At the HSE06 level, a sheet of In4Te3S (remark: doubtful) shows an electron affinity of 4.17 eV.
At the PBEsol level, a (001) film of BaY3Ru (about 13 Å thick (on the ordered crystal's own axes)) shows a lattice constant a of 6.083 Å, a lattice constant b of 7.820 Å, a mean distance to the nearest neighbour of 2.908 Å and a height between the outermost atoms of 11.69 Å.